Computed values

Calculations on LiSiBO$_4$ (space group I$\bar{4}$, no. 82) with an optimally tuned hybrid yield a calculated bandgap of 10.70 eV.

With r2SCAN+rVV10, we obtain for LiBC$_2$N$_4$ (space group I$\bar{4}$2d, no. 122) an enthalpy of formation of -0.41 eV per atom.

With PBE, we obtain for barium hexafluorostannate (space group P6$_3$/mmc, no. 194) an enthalpy of formation of -3.06 eV per atom.

With r2SCAN+U+rVV10, we obtain for Cr$_2$O$_3$F (space group Amm2, no. 38) an enthalpy of formation of -2.37 eV per atom.